Simulation summary

ωB97X-V run on post-reaction complex of the ligand exchange WOF4 + In(CH3)3 → WO(CH3)F3 + In(CH3)2F in the gas phase, multiplicity: singlet finished: W-F distance (bond that the reaction breaks) = 2.16 Å, W-F Mayer bond order (bond that the reaction breaks) = 0.38, In-C distance (bond that the reaction breaks) = 4.90 Å, In-C Mayer bond order (bond that the reaction breaks) = 0.00, W-C distance (bond that the reaction forms) = 2.11 Å, W-C Mayer bond order (bond that the reaction forms) = 1.08
ωB97X-D3(BJ) run on intermediate in the gas-phase ligand-exchange reaction W(CH3)F5 + Al(CH3)3 → W(CH3)2F4 + Al(CH3)2F, singlet state, after bond formation but before bond cleavage finished: W-F distance (bond that the reaction breaks) = 2.23 Å, W-F Mayer bond order (bond that the reaction breaks) = 0.30, Al-C distance (bond that the reaction breaks) = 2.34 Å, Al-C Mayer bond order (bond that the reaction breaks) = 0.30, W-C distance (bond that the reaction forms) = 2.23 Å, W-C Mayer bond order (bond that the reaction forms) = 0.87
ωB97X-D3(BJ) run on gas-phase conversion of WBr3F2 to WBr2F3 via protonolysis by HF with release of HBr finished: W-F distance (new bond in the first product) = 1.89 Å, W-F Mayer bond order (new bond in the first product) = 0.95, Hirshfeld charge on the W in the first product = 0.71 e, H-Br distance (new bond in the second product) = 1.42 Å, H-Br Mayer bond order (new bond in the second product) = 0.99
ωB97X-D3(BJ) run on reactant complex (RC) for the ligand-exchange reaction WH2(O)F2 + SiH4 → WH3(O)F + SiH3F in the gas phase, multiplicity: singlet finished: W-F distance (bond that the reaction breaks) = 1.88 Å, W-F Mayer bond order (bond that the reaction breaks) = 0.91, Si-H distance (bond that the reaction breaks) = 1.50 Å, Si-H Mayer bond order (bond that the reaction breaks) = 0.82, W-H distance (bond that the reaction forms) = 2.38 Å, W-H Mayer bond order (bond that the reaction forms) = 0.11
ωB97X-D3(BJ) run on saddle point of the gas-phase protolysis reaction WOF4 + CH3CH(CH3)OH → WO(CH3CH(CH3)O)F3 + HF, singlet PES finished: W-F distance (breaking bond) = 2.22 Å, W-F Mayer bond order (breaking bond) = 0.39, H-O distance (breaking bond) = 1.20 Å, H-O Mayer bond order (breaking bond) = 0.46, W-O distance (forming bond) = 2.01 Å, W-O Mayer bond order (forming bond) = 0.75